First-principles data

the fcc Ir(111)/Ta-terminated NaCl-type TaN(111) (15 atomic layers)/fcc Ir(111) stack (bottom-up layer order, 4:3:4 surface meshes in the common cell, largest strain 0.7%, in-plane misorientation of close-packed rows 30° between layers 1 and 2 and 30° between layers 2 and 3, crystal axes of the two leads aligned) was studied in RPBE (remark: the same calculation in r2SCAN missed its lab check; an idealized interface; a lower structure may exist), where its work of adhesion between the TaN and the upper Ir equals 5.33 J/m2.
Within rev-vdW-DF2, SiIOC(CH3)(CHC(CH3)(O))* → acac* + SiI* on Ni/Si-terminated NiSi(111) (acac: acetylacetonate) (remark: the barrier may be too low, as DFT didn't follow the whole path) is found to have a transition-state O–Si bond length for the bond being broken of 2.49 angstrom, a magnitude of the imaginary vibrational wavenumber at the saddle point, slab kept rigid of 32 cm-1, a net adsorbate charge at the transition state from Bader analysis of -1.93 e and a zero-point energy correction to the forward activation energy of -0.02 eV.
Within r²SCAN, an O atom (bonded to 3 In at 2.06 to 2.17 Å) in amorphous In2O3 (defect-free, quenched sample 3) (remark: such values missed their lab check; a learned potential made the glass) is found to have a nuclear quadrupole coupling constant C_Q of ¹⁷O of 2.56 MHz and an EFG asymmetry parameter η of 0.70.
Within optB88-vdW//rev-vdW-DF2, atomic N adsorbed on Si-terminated CoSi2(111) precovered with 16.1 Si per nm² (supercell area of 1.12 nm²) (remark: the same calculation in rev-vdW-DF2 missed its lab check on clean surfaces; the surface itself rearranges) is found to have a formation energy with NH3(g) and H2(g) as reference states of 0.86 eV and an E_ads − E_ads(clean surface), positive if weaker of -0.30 eV.
Within r2SCAN ΔSCF on r2SCAN+rVV10 geometries, a surface Si atom (bonded to H and 2 Si, and to C of the adsorbate; 1.4 Å below the adsorbate-free surface's top heavy atom) beside reacted HCOOH (inserted into a surface Si-Si bond) on Si(100)-(2×1) slab with one OH at the same end of every dimer in a row and one H at the opposite end (adsorbed at a surface density of 0.85 × 10¹⁴ per cm²) (remark: other products may be lower) is found to have a Si 2p3/2 BE (vs. E_vac of the adsorbate-free surface, one-point calibration to experiment) of 104.05 eV, a ΔEB(Si 2p3/2) relative to the substrate line of 0.48 eV, a ΔBE_initial(Si 2p3/2) vs. substrate peak of -0.02 eV and a Si 2p3/2 final-state shift vs. the substrate line of 0.50 eV.
Within harmonic transition-state theory on rev-vdW-DF2, the reaction RhCp(CO)2* → Rh(CO)2* + (Cp)* on Rh(111) precovered with 1.3 (Cp) per nm² (1.57 nm² cell) (remark: this method missed its lab check on clean surfaces' barriers; it may split as it lands; DFT didn't follow the whole path; may be too fast, as any rise to the separated fragments isn't counted) is found to have a log10 of the forward rate coefficient in s⁻¹ at 200 °C of 7.3, a log10 of the forward rate coefficient in s⁻¹ at 300 °C of 8.2 and a log10 of the forward rate coefficient in s⁻¹ at 400 °C of 8.9.
Within CCSD(T)//ωB97X-D3(BJ), the gas-phase dissociative electron attachment e⁻ + SiMe2(NH2) → SiMe2 + NH2⁻ (remark: not checked against measurements) is found to have a thermochemical onset at 0 K of 2.67 eV.
As-site Si at the (111) ISF in AlAs (F-43m) (net charge -1 e) was studied in r²SCAN, where its Q_Bader(Si), site nearest the fault plane equals -2.41 e, its dNN(Si), site closest to fault plane equals 2.402 angstrom, its Q_Bader(Si), far from the fault equals -2.41 e and its Si nearest-neighbour distance far from the fault plane equals 2.4 angstrom.
Within r2SCAN+rVV10, the reaction [C6H5S]* + Ru(EtCp)2 → EtCp* + [C6H5S]Ru(EtCp) (Ru(EtCp)2 = bis(ethylcyclopentadienyl)ruthenium) at a full inhibitor layer of benzenethiol (bound by PhSH → C6H5S* + ½ H2; 5.4 per nm²) on bare Cu(111) (1.48 nm² cell) (remark: a surface atom is drawn up, over an unknown barrier; an inhibitor lifts off the surface, over an unknown barrier; an unconfirmed saddle) is found to have a length of the reacting Ru–S bond in the transition-state structure of 3.00 angstrom, a d(Ru–C)_TS, shortest of 5 reacting pairs of 2.15 angstrom, a d(Ru–C)_TS, longest of 5 reacting pairs of 3.13 angstrom and a length of the reacting C–Cu bond in the transition-state structure of 2.02 angstrom.
a free-standing (001) film of 12 cation layers cut from rutile (P42/mnm) TiO2 (bare) was studied in r2SCAN+rVV10 (remark: not checked against measurements), where its longitudinal surface stress along the 4.58 Å edge of the surface cell (negative if compressive) equals 1.05 N/m, its transverse surface stress (90° to the 4.58 Å cell axis, tensile > 0) equals 1.05 N/m and its surface shear stress magnitude along the 4.58 Å cell vector equals 0.01 N/m.
the Ti(C2H5)F3···Al(C2H5)2F product complex formed by gas-phase ligand exchange between TiF4 and Al(C2H5)3 (singlet state) was studied in ωB97X-D3(BJ), where its ΔS with respect to the free reactants at 298 K and 1 bar equals -170.9 J/(mol K), its F···Al separation in the additional bonding contact between the reactants equals 1.83 angstrom, its MBO(F–Al) for the additional bond between reactants 1 and 2 equals 0.56 and its sum of Hirshfeld atomic charges Σq over the fragment from reactant 1 equals -0.20 e.
Within transition-state theory on optB88-vdW//r2SCAN+rVV10, (2,4-dimethylpentadienyl)(ethylcyclopentadienyl)ruthenium adsorbed on a full inhibitor layer of bis(dimethylamino)dimethylsilane (bound by SiMe2(NMe2)2 + H* → SiC4H12N* + C2H7N; 0.7 per nm²) on methylated amorphous SiO2 (a model of SiOCH), with 2.8 Si-CH3 and 1.4 OH per nm² (1.45 nm² cell, gas at 10 Pa) (remark: not checked against measurements; one patch of a glass that a learned potential made; the slab may have a lower form; with estimated vibrations) is found to have a log10 θ_mol,eq (fractional, non-reactive) at 250 °C of -6.5.